Calculated properties

## glassy InGaZnO4, In atom (neighbours O at 2.06, 2.08, 2.10, 2.10 and 2.20 Å; nearest metal Ga at 3.15 Å), quenched structure 5, no defects
r2SCAN ΔSCF results
remark: not checked against measurements; a learned potential made the glass
core-level In 3d binding-energy shift (relative to its element's mean in the defect-free film): -0.13 eV

## non-crystalline HfO2 layer over a non-crystalline InGaZnO4 underlayer, In atom (bonded to 4 O at 2.01 to 2.18 Å; 2.4 Å from the defect's centre; 1.5 Å into the amorphous InGaZnO4 from the interface) at an O vacancy with added F (charge +1; 2.6 Å into the amorphous InGaZnO4 from the interface) in a stack
HSE06 ΔSCF results
remark: atoms' shifts narrowly missed their lab check; one small model of the interface; includes a wider rearrangement of the stack
core-level In 3d binding-energy shift (relative to the mean line inside the amorphous InGaZnO4 without the defect): 0.21 eV

## a-InGaZnO (In:Ga:Zn = 1:2:1), In atom (neighbours O at 2.04, 2.13, 2.25 and 2.40 Å; H at 1.78 Å; nearest metal Ga at 3.05 Å; 1.78 Å from the defect) at interstitial H (charge -1; as H on metal; nearest metals In at 1.8 Å, In at 2.6 Å, In at 3.2 Å, In at 3.4 Å and Ga at 3.4 Å)
r2SCAN ΔSCF results
remark: not checked against measurements; a learned potential made the glass; usually not the lowest form at this charge; without the cell's charged background, about 0.2 eV higher per unit of positive charge
core-level In 3d binding-energy shift (relative to its element's mean in the defect-free film): 0.21 eV

## glassy In2O3, In atom (neighbours O at 2.04, 2.06, 2.12, 2.19 and 2.43 Å; nearest metal In at 3.13 Å; 2.64 Å from the defect) at an O vacancy (charge +2; the missing O was bonded to 4 In; nearest metals In at 2.5 Å, In at 2.6 Å, In at 2.6 Å, In at 2.8 Å and In at 3.3 Å)
HSE06 ΔSCF on r2SCAN geometries results
remark: not checked against measurements; a learned potential made the glass; without the cell's charged background, about 0.2 eV higher per unit of positive charge
core-level In 3d binding-energy shift (relative to its element's mean in the defect-free film): 0.47 eV

## rutile SnO2 (P42/mnm), In on Sn's site next to Nb on Sn's site, charge 0, atom: In with 6 O at 2.10 to 2.25 Å, part of the defect
PBEsol ΔSCF on r2SCAN geometries results
remark: such values missed their lab check, which had only other elements
core-level In 3d binding-energy shift (relative to In on Sn's site at charge -1): 0.74 eV

## a-InGaZnO (In:Ga:Zn = 2:1:2), In atom (neighbours O at 2.10, 2.18, 2.26 and 2.28 Å; H at 1.73 Å; nearest metal Zn at 3.05 Å; 1.73 Å from the defect) at an O vacancy holding two H (charge 0; as two H on metals; the missing O was bonded to 1 In, 1 Ga and 2 Zn; nearest metals Zn at 2.0 Å, Zn at 2.0 Å, Ga at 2.5 Å, In at 2.8 Å and Zn at 3.1 Å)
LAK ΔSCF on r2SCAN geometries results
remark: not checked against measurements; a learned potential made the glass; includes a lasting rearrangement of the glass
core-level In 3d binding-energy shift (relative to its element's mean in the defect-free film): -0.06 eV

## a-InGaZnO (In:Ga:Zn = 2:1:1), In atom (neighbours O at 2.02, 2.08, 2.12, 2.13 and 2.15 Å; nearest metal In at 3.12 Å), quenched structure 7, no defects
HSE06 ΔSCF on r2SCAN geometries results
remark: not checked against measurements; a learned potential made the glass
core-level In 3d binding-energy shift (relative to its element's mean in the defect-free film): -0.11 eV

## amorphous In-Ga-Zn oxide (In:Ga:Zn = 3:2:1), In atom (neighbours O at 2.14, 2.14, 2.19, 2.20 and 2.31 Å; H at 1.86 Å; nearest metal Ga at 3.01 Å; 1.86 Å from the defect) at an O vacancy holding one H (charge +1; as H on metal; the missing O was bonded to 3 In and 1 Ga; nearest metals Ga at 2.1 Å, In at 2.2 Å, In at 2.3 Å, In at 2.6 Å and Zn at 3.6 Å)
HSE06 ΔSCF on r2SCAN geometries results
remark: not checked against measurements; a learned potential made the glass; without the cell's charged background, about 0.2 eV higher per unit of positive charge
core-level In 3d binding-energy shift (relative to its element's mean in the defect-free film): -0.03 eV